DFT results

the tantalum rhenium oxide TaReO6 (R3, rhombohedral) was studied in HSE06, where its calculated minimum direct band gap equals 2.73 eV.
Within HSE06, Bi2Ge2S5 (P-3m1, trigonal) is found to have a calculated minimum direct band gap of 1.02 eV and a calculated band gap in the presence of spin-orbit coupling of 0.61 eV.